crystal, case, method, remark, result
non-crystalline In–Ga–Zn oxide with [In]:[Ga]:[Zn] = 1:3:2, "Zn atom (bonded to 4 O; 2.61 Å from the defect) at interstitial H (charge -1; as a hydroxyl; nearest metals Ga at 2.4 Å, Zn at 2.6 Å, In at 3.0 Å, Ga at 3.1 Å and Zn at 3.3 Å)", HSE06 on r²SCAN geometries, "such values missed their lab check; a learned potential made the glass; metals trap two of the electrons, and in HSE06 such forms are almost never as stable as charge +1; includes a lasting rearrangement of the glass", ⁶⁷Zn quadrupole coupling constant (C_Q) 14.9 MHz
non-crystalline In–Ga–Zn oxide with [In]:[Ga]:[Zn] = 4:2:3, "Zn atom (neighbours O at 1.94, 2.02, 2.03, 2.15 and 2.31 Å; nearest metal In at 2.94 Å; 2.32 Å from the defect) at interstitial H (charge +1; as a hydroxyl; nearest metals Zn at 2.3 Å, In at 2.4 Å, Ga at 2.5 Å, Zn at 2.7 Å and In at 3.0 Å)", LAK on r²SCAN geometries, "such values missed their lab check; a learned potential made the glass; includes a lasting rearrangement of the glass; the sign means little, as η is near 1", ⁶⁷Zn quadrupole coupling constant (C_Q) 18.7 MHz; electric field gradient asymmetry parameter 0.97